Calculated properties

Q: What does DFT (LDA) give for monoclinic ZrI₄ in P2/c?
A: The theoretical band gap is 1.60 eV.

Task: estimate the DFT-PBE result for orthorhombic Pd₂AuAgLi₂O₄ in Pmm2 (+1% biaxial strain in the (100) plane).
Answer: longest distance from Ag to its first shell of neighbours 2.266 Å and strain normal to the (100) plane -0.588 %

Task: estimate the PBE0 result for beta-CrPO₄ in Cmcm (+3% biaxial strain in the (001) plane) (remark: not the ground state).
Answer: largest spin moment on one atom 2.897 μB
In experiments on unstrained CrPO4 (β, CrVO4 type, Cmcm), the ordered moment is 2.5 μB (for Cr, neutron diffraction).

Task: estimate the TPSS result for CdMnSSe in P3m1 (no spin) (remark: doubtful: it includes the strain energy of another functional's geometry).
Answer: energy relative to the ferromagnetic start 1921 meV per Mn atom

Task: estimate the DFT-r2SCAN result for a two-dimensional structure of WVSe₄.
Answer: mean distance to the nearest neighbour 2.508 Å, height between the outermost atoms 3.254 Å, lattice constant a 3.316 Å, lattice constant b 5.807 Å and mean distance from the V site to its 6 nearest neighbours 2.506 Å

Task: estimate the DFT-PBE result for orthorhombic ordered Zr₀.₂₅Ti₀.₇₅Si₀.₅Ge₀.₅ in Pmm2.
Answer: density of states within about 0.2 eV of the Fermi level 0.477 states/eV per atom

Q: What does PBE0@PBE give for cubic GeSnO₃ in Pm3̄m?
A: The theoretical band gap is 3.90 eV.

Q: What does DFT-PBEsol give for tetragonal AlRuLa₂O₆ in I4/m (+1.5% biaxial strain in the (001) plane)?
A: The volume is 11.7 Å³ per atom.